crystal  case  method  remark  alloy formation energy referenced to the corresponding In4Se3S and In4Te3S sheets [meV per atom]
In4TeSe2S  freestanding sheet  revPBE+D3(BJ)  doubtful: it includes the strain energy of another functional's geometry  1.068